Calculated properties

a freestanding Hf0.5Zr0.5O2 membrane with (100) faces and 6 cation layers, derived from the antipolar orthorhombic Pbca polymorph (10.0 x 5.2 x 5.1 Å reference cell for hkl, interleaved Hf and Zr planes, top and bottom surfaces each with 1 H2O adsorbed per 27 Å² cell) was studied in one-shot HSE06 on r2SCAN+rVV10 orbitals and geometries (remark: the same calculation in r2SCAN+rVV10 missed its lab check), where its surface energy (mean of both faces, relative to the crystal and free H2O at 0 K) equals 0.80 J/m2 and its binding energy per adsorbed H2O relative to the pristine film (negative for favorable binding) equals -1.732 eV.
an m-HfO2 (111) slab in vacuum (P21/c, 2 cation layers) (zero adsorbate coverage) was studied in r2SCAN+rVV10 (remark: not checked against measurements), where its surface energy (mean of both faces) equals 1.68 J/m2, its E_rel (reference: bulk monoclinic P21/c) equals 1275.4 meV per cation and its size of the vacuum-level shift from one face to the other equals 0.00 eV.
a free-standing (001) film of 6 cation layers cut from antipolar orthorhombic (Pbca) ZrO2 (indexed on a 10.1 × 5.3 × 5.1 Å cell, in-plane lattice relaxed, with areas as cut, bare) was studied in LDA on r2SCAN+rVV10 geometries (remark: not checked against measurements), where its surface energy (mean of both faces) equals 1.91 J/m2, its E_rel (reference: bulk monoclinic P21/c) equals 552.8 meV per cation, its E(parent bulk) − E(monoclinic P21/c bulk) equals 26.4 meV per cation and its size of the vacuum-level shift from one face to the other equals 0.00 eV.